We ran transition-state theory on r²SCAN+rVV10 on the reaction [CHO2]* + Hf(NMe2)4 → NMe2* + [CHO2]Hf(NMe2)3* (Hf(NMe2)4 = tetrakis(dimethylamido)hafnium) at a full inhibitor layer of HCOOH (bound by HCOOH + OH* → CHO2* + H2O; 6.7 per nm²), less one molecule per cell, on a-HfO2 (6.7 OH/nm²) (surface cell area 1.19 nm², p = 10 Pa) (remark: not checked against measurements; from a constrained structure, not a true saddle; one patch of a glass that a learned potential made; the product can fall back, so it assumes a further step that takes 1 s; with estimated vibrations) and found that its log10 of net reaction events per site per second at 250 °C, disregarding competing reactions is -5.7 and its log10 of net reaction events per site per second at 350 °C, disregarding competing reactions is -8.1.